Compound, Symmetry, Case, Theory, Remark, Result
YLaSbTe, No. 160, -, r²SCAN+SOC, -, ΔEf -1.63 eV per atom
CaZnOS, P63mc, "+1.5% uniaxial strain along [11-20], other dimensions held", r2SCAN, without LO-TO splitting, highest phonon wavenumber at q = 0 (without LO–TO splitting) 613 cm-1
GeClI, Pnma, -, PBE0-1/3, -, calculated band gap Eg 4.39 eV
NbMo2TiC2, No. 6, -, HSE06, -, average DOS within approximately ±0.2 eV of the Fermi level 0.313 states/eV per atom
MnFePtGa, F-43m, on the lattice of MnFeNiGa, BLYP, -, average DOS within approximately ±0.2 eV of the Fermi level 0.599 states/eV per atom; mean carrier speed at the Fermi energy 1.918 10⁵ m/s; electron spin polarization in an energy window around EF 75.61 %; maximum atom-resolved spin moment 2.872 μ_B
Ti3S2Se4, P3m1, +1% biaxial strain in the (0001) plane, LDA, -, average DOS within approximately ±0.2 eV of the Fermi level 0.322 states/eV per atom; energy relative to the unstrained structure 1.780 meV per atom; average in-plane stress (tensile positive) 1.548 GPa
Zn2CdTe3, No. 20, -, PBEsol, without LO-TO splitting, highest phonon wavenumber at q = 0 (without LO–TO splitting) 186 cm-1
Ni4CaGeP2, No. 123, -, HSE06, -, volume 13.7 A^3/atom